| Crystal | Space group | System | Theory | Remark | Result |
|---|---|---|---|---|---|
| K2Rh2SeS3 | Cm | - | PBEsol | - | incompressibility 68 GPa |
| ordered Hg$_{0.5}$Zn$_{0.5}$S$_{0.25}$Te$_{0.75}$ | Cm, #8 | (010) facet, 4.3 Å thick layer | HSE12 | - | calculated minimum vertical band gap 3.137 eV |
| InAu$_2$ | I4/mcm, #140 | (101) facet, 6.8 Å thick layer | HSE06 | doubtful: it includes the strain energy of another functional's geometry | γ$_{surf}$ 0.60 J/m² |
| Ag$_6$CaSr$_2$ | P6/mmm, #191 | - | r²SCAN | - | atomic volume 25.7 A^3/atom |
| WNb$_5$C$_3$ | P3m1, #156 | Mo-on-W substitution, 1/4 substitution | r²SCAN | - | ΔE$_{sub}$ -0.12 eV |
| CoLaBC | P4/nmm, #129 | (100) facet, 9.3 Å thick layer | PBEsol | - | near-Fermi-level density of states (DOS, window half-width ≈ 0.2 eV) 0.704 states/eV per atom; degree of spin polarisation around E$_F$ -45.23 %; max. atomic spin moment m$_s$ 0.635 μB |
| Ag$_3$Ir$_4$ | Fmmm, #69 | - | PBEsol | - | atomic volume 15.2 A^3/atom |
| AlInTe$_3$ | P2$_1$/c, #14 | (100) facet, 12.4 Å thick layer | PBEsol+D3(BJ) | - | electron affinity 4.36 eV |
| Bi$_2$FeF$_8$ | C2/m, #12 | - | PBEsol | - | magnetic moment 0.36 Bohr magnetons per atom |
| Si$_6$C$_5$Ge | Pm, #6 | N-on-C substitution (site 3 of 5), 1/10 substitution | r²SCAN | - | near-Fermi-level density of states (DOS, window half-width ≈ 0.4 eV) 0.113 states/eV per atom |
| TaHf$_2$S$_5$Te | Cm, #8 | - | MS-PBEl | - | calculated energy gap 0.00 eV |
| Ga$_5$Zn$_3$Sr$_2$ | P$\bar{4}$m2, #115 | neutral vacant Sr site, simulation box of 30 atoms | LDA | - | near-Fermi-level density of states (DOS, window half-width ≈ 0.4 eV) 0.365 states/eV per atom |
| Al$_3$Co$_4$Ta | I4/mmm, #139 | (100) facet, 6.1 Å thick layer | r2SCAN+rVV10 | - | near-Fermi-level density of states (DOS, window half-width ≈ 0.2 eV) 0.414 states/eV per atom; degree of spin polarisation around E$_F$ -25.27 %; max. atomic spin moment m$_s$ 1.112 μB |
| RbBr$_4$ | P1, #1 | Ba-on-Rb substitution (9-fold site), 1/6 substitution | r²SCAN | - | total magnetization of the cell 1 μB; max. atomic spin moment m$_s$ 0.272 μB |
| AgNbSeS2 | Cmc21 | - | PBEsol | - | atomic volume 18.4 A^3/atom |
| YbIr | Pm-3m | (110) surface, 11.6 Å film | PBEsol | - | electron work function 3.68 eV |